a free-standing (0001) film of 6 cation layers cut from wurtzite (P63mc) ZnO, 2×2 cell, with 2 × (OH⁻ added on the positive face and H⁺ added on the negative face) per 36 Å² cell; PBEsol on r²SCAN+rVV10 geometries (remark: not checked against measurements; sensitive to the arrangement of H); E<sub>vac</sub>(P+ face) − E<sub>vac</sub>(P− face) -0.44 eV
polar orthorhombic ZrO<sub>2</sub> (space group 29) with cation-site Be at 3.12% and compensating O vacancies on 1.56% of the O sublattice, (001) thin film, -2% epitaxial strain, one Zr<sub>31</sub>BeO<sub>63</sub> SQS supercell, lowest unconstrained path found for ferroelectric switching of 32 f.u.; DFT (r2SCAN) (remark: not checked against measurements); energy barrier to polarisation reversal, ΔE<sub>b</sub> 18.6 meV per formula unit
4H-CSi (space group P6<sub>3</sub>mc), complex formed by a substitutional Sc impurity at the Si site and a C interstitial, 4H polytype, charge +1, on the Si site with 4 C at 1.88 to 1.89 Å and the C site with 4 Si at 1.89 Å, atom: C with 1 C at 1.26 Å, 1 Si at 1.82 Å and 1 Sc at 2.23 Å, part of the defect; r²SCAN ΔSCF (remark: such values missed their lab check); ΔE<sub>B</sub>(C 1s) relative to the perfect-crystal C site average 1.53 eV; initial-state contribution to the C 1s core-level shift relative to the average over C sites in the perfect crystal 2.16 eV; core-hole screening component of the C 1s XPS chemical shift with respect to the mean over carbon sites in the defect-free crystal -0.63 eV
bare Ta(110), surface Ta atom (bonded to 10 Ta, and to Si of the adsorbate; 0.1 Å above the adsorbate-free surface's top heavy atom) beside reacted SiCl4 (split into ClSi (on Ta) and 3 × Cl (on Ta)), coverage 0.81 per nm²; PBEsol ΔSCF on r²SCAN+rVV10 geometries (remark: its lab check passed, but had no case like this; other products may be lower); BE(Ta 4f7/2) relative to the Fermi edge with single-line experimental calibration 22.05 eV; ΔE<sub>B</sub>(Ta 4f7/2) relative to the substrate line 0.49 eV
amorphous Ga-Zn-O with Ga:Zn = 1:1, Zn atom (bonded to 4 O; 3.80 Å from the defect) at interstitial H (charge +1; as a hydroxyl; nearest metals Ga at 2.4 Å, Ga at 2.5 Å, Ga at 2.6 Å, Zn at 2.9 Å and Zn at 3.1 Å); HSE06 on r²SCAN geometries (remark: such values missed their lab check; a learned potential made the glass; includes a lasting rearrangement of the glass; the sign means little, as η is near 1); ⁶⁷Zn quadrupolar coupling constant C_Q -13.1 MHz
a-SiO<sub>2</sub> surface with an areal OH density of 4.1 × 10¹⁴ cm⁻², reaction O-H* + O-SnMe3* → (O)2SnMe2* + CH4 (later ligand exchange; following O-H* + SnMe4 → O-SnMe3* + CH4; the grafted Sn is bonded to one O of the surface), simulation cell of area 1.45 nm²; rev-vdW-DF2//r²SCAN+rVV10 (remark: r2SCAN+rVV10 missed its lab check on barriers; may be largely strain; one patch of a glass that a learned potential made); activation energy 1.39 eV; reverse barrier height measured from the adsorbed product state 1.80 eV
fourth transition state in the aqueous cleavage of the Ge-O bond of Ge(OH)3-OGe(OH)3 (a cluster model of GeO2) by acid hydrolysis with H3O⁺, 4 further explicit waters, etchant at 1 mol/L, associative path; at this point: Ge-O breaks; B3LYP-D4/C-PCM; distance between the central Ge and the leaving O 2.434 Å; modulus of the imaginary frequency ω<sub>i</sub> 69 cm-1
beta-N<sub>4</sub>Si<sub>3</sub> (space group P6<sub>3</sub>/m), complex formed by a Si-on-N antisite defect and a substitutional Ti impurity at the Si site, charge +2, spin 3/2, on the N site with 3 Si at a mean 1.74 Å, about Cs symmetry, nucleus: Si with 4 N at 1.71 to 1.78 Å, 3.09 Å from the atom with the most spin, mean of 2 alike; PBEsol on HSE06 geometries (remark: the ground state is unsure); ∫(ρ↑ − ρ↓) dV over the atom's Voronoi cell 0.012 electrons
MoF<sub>5</sub>* dissociation to MoF<sub>4</sub>* + F* on F/Mo(110) with an initial coverage of 10.7 F atoms/nm², A = 1.12 nm²; RPBE//rev-vdW-DF2 (remark: the layer rearranges into a higher form than its reference, and a lower one may exist; an adsorbed state may be short-lived; it may split as it lands; the layer has a lower arrangement that the search missed); transition-state energy relative to the adsorbed reactant 0.24 eV
decomposition of SiHCl<sub>3</sub>* to SiHCl<sub>2</sub>* + Cl* over silicon-terminated tetragonal MoSi<sub>2</sub>(112) with preadsorbed fluorine (14.5 atoms/nm²), A = 1.24 nm²; harmonic transition-state theory on RPBE//rev-vdW-DF2 (remark: the surface itself rearranges; the layer rearranges into a higher form than its reference, and a lower one may exist; an adsorbed state may be short-lived; the layer has a lower arrangement that the search missed; may include a further rebuilding of the surface); log10 of the site-normalized backward rate constant in s⁻¹ at unit coverages, 300 °C -9.6
Br-covered Ag(111) at a coverage of 10.4 Br atoms/nm², starting from the clean surface, reaction 1/2 Br2(g) → Br(surface), cell area 0.86 nm²; r²SCAN+rVV10 (remark: this method missed its lab check; a rebuilt layer, which a real surface needn't reach); mean ΔE<sub>rxn</sub> from zero up to this coverage -1.44 eV; mean ΔE<sub>rxn</sub> from 7.0 nm⁻² up to this coverage -0.94 eV
cubic AsB, Ge interstitial, in the lowest-energy configuration along its migration path; DFT (r2SCAN) (remark: not checked against measurements); minimum principal component of the elastic dipole tensor for q = 0 (positive = expansive) 18.1 eV; intermediate principal elastic dipole component, charge 0 (sign convention: positive = expansive) 22.9 eV; highest principal component of the elastic dipole tensor, P<sub>max</sub> (charge state 0, positive for expansion of the host) 41.4 eV